Calculations on Rb4HgAs2 [R-3m, No. 166] with r²SCAN+rVV10 yield a nearest-neighbour Hg–As distance of 2.48 angstrom and a nearest-neighbour Rb–As distance of 3.41 angstrom. Calculations on Na2PbInBr5 [Cmc21, No. 36] with r²SCAN+rVV10 yield a nearest-neighbour Na–Br distance of 2.83 angstrom, a nearest-neighbour Pb–Br distance of 2.91 angstrom and a nearest-neighbour In–Br distance of 3.04 angstrom. With r²SCAN+rVV10, we obtain for FrHgAs [P63/mmc, No. 194] a nearest-neighbour Hg–As distance of 2.65 angstrom and a nearest-neighbour Fr–Hg distance of 3.94 angstrom. With r2SCAN, we obtain for Nb2MoRu [Fm-3m] a nearest-neighbour Nb–Mo distance of 2.76 angstrom and a nearest-neighbour Nb–Ru distance of 2.76 angstrom. Calculations on V2NiPd6 [Fmmm, No. 69] with r2SCAN yield a nearest-neighbour V–Pd distance of 2.57 angstrom and a nearest-neighbour Ni–Pd distance of 2.61 angstrom. Calculations on YPd14Au [P4/mmm] with r2SCAN yield a Pd–Pd nearest-neighbor distance of 2.77 angstrom, a nearest-neighbour Pd–Au distance of 2.79 angstrom and a nearest-neighbour Y–Pd distance of 2.79 angstrom. Calculations on Cs2TiF6 [P-3m1, No. 164] with r2SCAN yield a nearest-neighbour Ti–F distance of 1.88 angstrom and a nearest-neighbour Cs–F distance of 3.14 angstrom. With r2SCAN, we obtain for Ti4N3S [P63/mmc, No. 194] a nearest-neighbour Ti–N distance of 2.10 angstrom and a nearest-neighbour Ti–S distance of 2.47 angstrom. Calculations on CsPuF5 [C2/c, No. 15] with r²SCAN+U yield a nearest-neighbour Pu–F distance of 2.10 angstrom and a nearest-neighbour Cs–F distance of 2.95 angstrom. Calculations on C12H14Cu3I3N4S [P-1] with r²SCAN+rVV10 yield a nearest-neighbour C–H distance of 1.09 angstrom, a nearest-neighbour C–N distance of 1.33 angstrom, a nearest-neighbour C–S distance of 1.81 angstrom, a nearest-neighbour Cu–N distance of 2.00 angstrom and a nearest-neighbour Cu–I distance of 2.51 angstrom. With r2SCAN, we obtain for Ti4Ta4Mo3 [C2/m, No. 12] a nearest-neighbour Ti–Mo distance of 2.69 angstrom, a Ti–Ti nearest-neighbor distance of 2.69 angstrom and a nearest-neighbour Ta–Mo distance of 2.71 angstrom. With r²SCAN+rVV10, we obtain for TlErCdCl6 [P-31c, No. 163] a nearest-neighbour Er–Cl distance of 2.61 angstrom, a nearest-neighbour Cd–Cl distance of 2.63 angstrom and a nearest-neighbour Tl–Cl distance of 3.16 angstrom. Calculations on Ni3Zn2Al [P-3m1, No. 164] with r2SCAN yield a nearest-neighbour Ni–Al distance of 2.46 angstrom and a nearest-neighbour Ni–Zn distance of 2.46 angstrom. Calculations on MnCu4Au [Pmmm, No. 47] with r2SCAN yield a Cu–Cu nearest-neighbor distance of 2.54 angstrom, a nearest-neighbour Mn–Cu distance of 2.60 angstrom and a nearest-neighbour Cu–Au distance of 2.68 angstrom. With r²SCAN+rVV10, we obtain for SiAsCl [R3m, No. 160] a nearest-neighbour Si–Cl distance of 2.05 angstrom and a nearest-neighbour Si–As distance of 2.37 angstrom. With r²SCAN+U+rVV10, we obtain for K3NaCo2Cl8 [P-3m1, No. 164] a nearest-neighbour Co–Cl distance of 2.22 angstrom, a nearest-neighbour Na–Cl distance of 2.66 angstrom and a nearest-neighbour K–Cl distance of 2.94 angstrom. Calculations on Fr5AuO2Te [P4/mmm, No. 123] with r²SCAN+rVV10 yield a nearest-neighbour Au–O distance of 2.00 angstrom, a nearest-neighbour Fr–O distance of 2.92 angstrom and a nearest-neighbour Fr–Te distance of 4.04 angstrom. Calculations on CaCu5-type YFe5 with r2SCAN yield a Fe–Fe nearest-neighbor distance of 2.46 angstrom and a nearest-neighbour Y–Fe distance of 2.97 angstrom. Calculations on LiCrSnCl6 [P-31c, No. 163] with r²SCAN+U yield a nearest-neighbour Cr–Cl distance of 2.37 angstrom, a nearest-neighbour Li–Cl distance of 2.53 angstrom and a nearest-neighbour Sn–Cl distance of 2.85 angstrom. Calculations on CsMo3Se3 [P63/m, No. 176] with r²SCAN+rVV10 yield a nearest-neighbour Mo–Se distance of 2.62 angstrom and a nearest-neighbour Cs–Se distance of 3.64 angstrom. With r²SCAN+U, we obtain for HoMnO3 [P63cm, No. 185] a nearest-neighbour Mn–O distance of 1.87 angstrom and a nearest-neighbour Ho–O distance of 2.26 angstrom. With r2SCAN, we obtain for BaAg2In5 [Immm, No. 71] a nearest-neighbour Ag–In distance of 2.78 angstrom and a nearest-neighbour Ba–Ag distance of 3.62 angstrom. With r2SCAN, we obtain for Mg3RhPt2 [P4/mmm, No. 123] a nearest-neighbour Mg–Rh distance of 2.66 angstrom and a nearest-neighbour Mg–Pt distance of 2.71 angstrom. With r2SCAN, we obtain for RuRh4Pd [P4/mmm] a nearest-neighbour Ru–Rh distance of 2.67 angstrom, a Pd–Pd nearest-neighbor distance of 2.69 angstrom and a Rh–Rh nearest-neighbor distance of 2.69 angstrom. With r2SCAN, we obtain for Sc8C3As2 [C2/m, No. 12] a nearest-neighbour Sc–C distance of 2.25 angstrom and a nearest-neighbour Sc–As distance of 2.68 angstrom. Calculations on C30H30ClNO6S [P1, No. 1] with r²SCAN+rVV10 yield a nearest-neighbour C–H distance of 1.08 angstrom, a nearest-neighbour C–O distance of 1.21 angstrom, a C–C nearest-neighbor distance of 1.34 angstrom, a nearest-neighbour C–N distance of 1.41 angstrom, a nearest-neighbour O–S distance of 1.44 angstrom and a nearest-neighbour C–Cl distance of 1.74 angstrom. With r2SCAN, we obtain for Zr3Ni2RhZn3 [P-62m] a nearest-neighbour Ni–Zn distance of 2.56 angstrom, a nearest-neighbour Rh–Zn distance of 2.58 angstrom and a nearest-neighbour Zr–Ni distance of 2.73 angstrom. Calculations on K6HBr3Cl2 [C2/m, No. 12] with r²SCAN+rVV10 yield a nearest-neighbour K–H distance of 3.00 angstrom, a nearest-neighbour K–Cl distance of 3.12 angstrom and a nearest-neighbour K–Br distance of 3.21 angstrom. With r2SCAN, we obtain for Pd6AuSn2 [C2/m] a nearest-neighbour Pd–Sn distance of 2.65 angstrom and a nearest-neighbour Pd–Au distance of 2.75 angstrom. With r2SCAN, we obtain for ScZr6Rh2 [C2/m, No. 12] a nearest-neighbour Zr–Rh distance of 2.75 angstrom and a nearest-neighbour Sc–Rh distance of 2.94 angstrom. With r2SCAN, we obtain for MgAg2Al2 [C2/m] a nearest-neighbour Ag–Al distance of 2.66 angstrom and a nearest-neighbour Mg–Ag distance of 3.01 angstrom. Calculations on Zr2Rh2Ge [C2/c, No. 15] with r2SCAN yield a nearest-neighbour Rh–Ge distance of 2.53 angstrom and a nearest-neighbour Zr–Rh distance of 2.72 angstrom.